Computed values

formula & system & method & remark & result \\
\hline
β-Si3N4(0001) with Cl and NH coverages of 6.0 and 6.0 nm⁻² & RuO4 adsorbed, cell footprint 1.50 nm² & transition-state theory on optB88-vdW//r2SCAN+rVV10 & not checked against measurements & log10(k_des/s⁻¹) for molecular desorption at 150 °C 12.5; log10(k_des/s⁻¹) for molecular desorption at 250 °C 13.0 \\
methylated amorphous SiO2 (a model of SiOCH), with 2.8 Si-CH3 and 1.4 OH per nm² & bis(cyclopentadienyl)nickel adsorbed, 1.45 nm² cell, gas at 10 Pa & transition-state theory on rev-vdW-DF2//r2SCAN+rVV10 & not checked against measurements; one patch of a glass that a learned potential made; the slab may have a lower form & log10(equilibrium coverage) of the molecularly adsorbed species at 250 °C, as a fraction of sites and with reactions neglected -8.0 \\
Mo(110) (clean surface) & reaction ZnEt2 → ZnEt* + Et* (ZnEt2 = diethylzinc) at a full inhibitor layer of butanethiol (bound by BuSH → C4H9S* + ½ H2; 5.9 per nm²), less one molecule per cell,, cell footprint 1.54 nm² & r2SCAN+rVV10 & - & r‡(Zn–C) for the reacting atoms 2.58 Å; r‡(Zn–Mo) for the reacting atoms 2.69 Å; r‡(C–Mo) for the reacting atoms 2.33 Å \\
hydroxylated monoclinic HfO2(-111), with 2.3 terminal OH and 2.3 bridging OH per nm² & reaction OH* + BuSH → SBu* + H2O (BuSH = butanethiol), 1.31 nm² cell, gas at 10 Pa & transition-state theory on rev-vdW-DF2//r2SCAN+rVV10 & this method missed its lab check on sticking probabilities; a lower path may exist; with estimated vibrations & log10 of the site-normalized net reaction rate in s⁻¹ at 150 °C, with competing channels neglected 1.5; log10 of the site-normalized net reaction rate in s⁻¹ at 250 °C, with competing channels neglected 1.6; log10 of the site-normalized net reaction rate in s⁻¹ at 350 °C, with competing channels neglected 1.7; log10 of the site-normalized net reaction rate in s⁻¹ at 450 °C, with competing channels neglected 1.7 \\
amorphous Al2O3 surface with an OH density of 7.2 nm⁻² & reaction GaCl3 → GaCl2* + Cl* at a full inhibitor layer of aniline (bound by aniline + OH* → C6H6N* + H2O; 4.5 per nm²), less one molecule per cell,, cell footprint 1.11 nm² & rev-vdW-DF2//r2SCAN+rVV10 & not checked against measurements; one patch of a glass that a learned potential made; the slab has a lower form; the top may be a constrained point on the way into the layer & transition-state energy referenced to the reactants at infinite separation -0.77 eV; change in transition-state energy on inhibition, inhibited minus uninhibited, most favourable site on each surface 0.70 eV \\
W(110) (clean surface) & WF6 adsorbed on a full inhibitor layer of aniline (bound by aniline → C6H6N* + ½ H2; 2.7 per nm²), less one molecule per cell,, 1.48 nm² supercell, gas pressure 10 Pa & transition-state theory on rev-vdW-DF2//r2SCAN+rVV10 & not checked against measurements; with estimated vibrations & log10(equilibrium coverage) of the molecularly adsorbed species at 400 °C, as a fraction of sites and with reactions neglected 0.0 \\
TiN(111) with θ(O) = 1 at the next N sites and θ(H) = 1/3 on top of the O & reaction O-H* + Hf(OiPr)4 → O-Hf(OiPr)3* + iPrOH (Hf(OiPr)4 = tetraisopropoxohafnium), cell footprint 1.62 nm² & r2SCAN+rVV10 & - & dTS(H–O) of the bond formed in the reaction 1.18 Å; dTS(Hf–O) of the bond formed in the reaction 2.16 Å; dTS(O–H) of the bond cleaved in the reaction 1.21 Å; dTS(Hf–O) of the bond cleaved in the reaction 2.08 Å; lower bound for the imaginary normal-mode frequency of the first-order saddle point 183 cm^-1; ΔZPE‡ relative to the separated reactants -0.05 eV \\
Si0.5Ge0.5(100) carrying OH on the Si and H on the Ge of each dimer, alternately on either side of the row & reaction Mo(CO)6 → Mo(CO)5* + CO, 1.22 nm² supercell, gas pressure 10 Pa & transition-state theory on ωB97M-V//r2SCAN+rVV10 & r2SCAN+rVV10 missed its lab check on sticking probabilities; one random arrangement of the alloy & log10 of the site-normalized net reaction rate in s⁻¹ at 150 °C, with competing channels neglected -9.2; log10 of the site-normalized net reaction rate in s⁻¹ at 250 °C, with competing channels neglected -7.5; log10 of the site-normalized net reaction rate in s⁻¹ at 350 °C, with competing channels neglected -6.3; log10 of the site-normalized net reaction rate in s⁻¹ at 450 °C, with competing channels neglected -5.5 \\
Ru(0001) (clean surface) & reaction C8H20NSi* → CH2* + C7H18NSi* at a full inhibitor layer of (tert-butyl)(dimethylamino)dimethylsilane (bound by SiMe2(tBu)(NMe2) → SiC8H20N* + ½ H2; 1.9 per nm²), cell footprint 1.57 nm² & transition-state theory on optB88-vdW//r2SCAN+rVV10 & r2SCAN+rVV10 missed its lab check on layers' densities and losses; other bonds change too; the products may lie far above their lowest places; with estimated vibrations & log10(k_−1/s⁻¹) for the reverse step at 250 °C 11.2 \\
hydroxylated hexagonal La2O3(0001), with 10.0 OH per nm² & reaction O-H* + HfCp(NMe2)3 → O-Hf(C5H5)(NMe2)2* + HNMe2 (HfCp(NMe2)3 = (cyclopentadienyl)tris(dimethylamido)hafnium), 1.20 nm² cell & rev-vdW-DF2//r2SCAN+rVV10 & r2SCAN+rVV10 missed its lab check on barriers; the slab has a lower form; the surface has many forms, and lower ones may exist & transition-state energy referenced to the reactants at infinite separation -0.76 eV \\
Si(100)-2×1 fully covered by H–Si–Si–NH2 dimers with the same orientation along the row & reaction Mo(CO)6 → MoC6O6(NH2)* (in which the surface's Si-N bond parts, with what it took from the surface in brackets), 1.18 nm² supercell, gas pressure 10 Pa & transition-state theory on ωB97M-V//r2SCAN+rVV10 & r2SCAN+rVV10 missed its lab check on sticking probabilities; with estimated vibrations & log10 of the forward rate constant from the adsorbed state (s⁻¹) at 250 °C -3.8 \\
Cu(111) (clean surface) & reaction [C6H5N]H* + AlH3(NMe3) → [C6H5N]AlH2(NMe3)* + H2 (AlH3(NMe3) = trihydrido(trimethylamine)aluminium) at a full inhibitor layer of aniline (bound by aniline → C6H6N* + ½ H2; 5.4 per nm²), 1.48 nm² supercell, gas pressure 10 Pa & transition-state theory on rev-vdW-DF2//r2SCAN+rVV10 & not checked against measurements; from a constrained structure, not a true saddle; with estimated vibrations & log10 of the forward rate constant from the adsorbed state (s⁻¹) at 250 °C -30.3 \\
hydroxylated (0001) surface of wurtzite ZnO with 5.6 bridging OH groups per nm² & reaction O-[C3H9Si]* + MoCl5 → O-MoCl4* + [C3H9Si]Cl at a full inhibitor layer of (dimethylamino)trimethylsilane (bound by SiMe3(NMe2) + H* → SiC3H9* + C2H7N; 2.8 per nm²), 1.44 nm² supercell, gas pressure 10 Pa & transition-state theory on optB88-vdW//r2SCAN+rVV10 & not checked against measurements; a surface atom is drawn up, over an unknown barrier; from a constrained structure, not a true saddle; may be too low, as electrons probably enter the slab's coarsely sampled conduction band; other bonds change too; the polar slab has an unscreened field; the top may be a constrained point on the way into the layer; with estimated vibrations & log10 of the site-normalized net reaction rate in s⁻¹ at 250 °C, with competing channels neglected -12.0; log10 of the site-normalized net reaction rate in s⁻¹ at 400 °C, with competing channels neglected -9.6; log10 of the site-normalized net reaction rate in s⁻¹ at 550 °C, with competing channels neglected -8.1 \\
amorphous Si2N2O substrate exposing 1.7 NH2, 3.4 OH and 3.4 NH sites per square nanometer & reaction O-[C3H9Si]* + Ru(EtCp)2 → O-Ru(EtCp)* + [C3H9Si]EtCp (Ru(EtCp)2 = bis(ethylcyclopentadienyl)ruthenium) at a full inhibitor layer of (dimethylamino)trimethylsilane (bound by SiMe3(NMe2) + H* → SiC3H9* + C2H7N; 2.5 per nm²), 1.18 nm² supercell, gas pressure 10 Pa & transition-state theory on rev-vdW-DF2//r2SCAN+rVV10 & not checked against measurements; from a constrained structure, not a true saddle; its edge-sharing tetrahedra may be unusually reactive; one patch of a glass that a learned potential made; the slab has a lower form; with estimated vibrations & log10 of the forward rate constant from the adsorbed state (s⁻¹) at 250 °C -39.1 \\
bare cubic TaN(100), distorted & tetrakis(dimethylamido)hafnium adsorbed on a full inhibitor layer of bis(dimethylamino)dimethylsilane (bound by SiMe2(NMe2)2 → SiC4H12N* + C2H6N*; 1.3 per nm²), 1.54 nm² cell & transition-state theory on r2SCAN+rVV10 & not checked against measurements; its electronic state is in doubt; the ideal slab's distortion is peculiar to this cell; with estimated vibrations & activation energy of non-dissociative desorption at 250 °C (Arrhenius) 0.76 eV; log10(ν_des / s⁻¹) for desorption of the intact molecule at 250 °C 19.1; log10(k_des/s⁻¹) for molecular desorption at 150 °C 10.0; log10(k_des/s⁻¹) for molecular desorption at 250 °C 11.8; log10(k_des/s⁻¹) for molecular desorption at 350 °C 12.9 \\
a-MoO3 with 4.1 OH/nm² (Mo native oxide model) & reaction O-H* + Ru(EtCp)2 → O-Ru(EtCp)* + EtCpH (Ru(EtCp)2 = bis(ethylcyclopentadienyl)ruthenium) at a full inhibitor layer of bis(dimethylamino)dimethylsilane (bound by SiMe2(NMe2)2 + H* → SiC4H12N* + C2H7N; 2.0 per nm²), less one molecule per cell,, cell footprint 1.46 nm² & optB88-vdW//r2SCAN+rVV10 & not checked against measurements; one patch of a glass that a learned potential made & ΔE, separated reactants → adsorbed products -0.82 eV; net reaction energy with reactants and products at infinite separation 0.54 eV \\
clean TiC(100) surface & reaction [C4H9S]* + Ru(tmm)(CO)3 → [C4H9S]Ru(tmm)(CO)2* + CO (Ru(tmm)(CO)3 = tricarbonyl(trimethylenemethane)ruthenium) at a full inhibitor layer of butanethiol (bound by BuSH → C4H9S* + H*; 2.5 per nm²), cell footprint 1.21 nm² & rev-vdW-DF2//r2SCAN+rVV10 & not checked against measurements; a spectator ligand has slipped on or left its metal; from a constrained structure, not a true saddle & transition-state energy referenced to the reactants at infinite separation 1.38 eV; activation barrier from the adsorbed state 1.91 eV \\
AlN(0001), with NH2 on three in four of the top Al atoms and NH3 on the rest, carrying the product of Mo(PhEt)2 → Mo(PhEt)* + PhEt & reaction Mo(PhEt)* + H2 → MoH(PhEt·H)*, cell footprint 1.00 nm² & r2SCAN+rVV10 & not checked against measurements; its electronic state is in doubt; the path runs on past a lower product; the polar slab has an unscreened field; the precursor's own reaction is doubtful; the reference surface relaxed to a lower form & ΔE, separated reactants → adsorbed products 0.62 eV \\